{"compound": "amorphous SiO₂ with 4.1 OH/nm²", "system": "reaction O-H* + TiCl4 → O-TiCl3* + HCl at a full inhibitor layer of acetic acid (bound by AcOH + OH* → C2H3O2* + H2O; 3.4 per nm²), less one molecule per cell,, 1.45 nm² supercell", "method": "r2SCAN+rVV10", "remark": "one patch of a glass that a learned potential made; the slab has a lower form", "reacting H-Cl distance at the transition state [Å]": 1.47, "reacting Ti-O distance at the transition state [Å]": 1.92, "reacting O-H distance at the transition state [Å]": 1.29, "reacting Ti-Cl distance at the transition state [Å]": 2.69}
{"compound": "dissociative electron capture by SCl to give S + Cl⁻ in the gas phase", "method": "B2GP-PLYP-D3(BJ)//ωB97X-D3(BJ)", "remark": "not checked against measurements", "thermochemical threshold energy at 0 K [eV]": -0.72}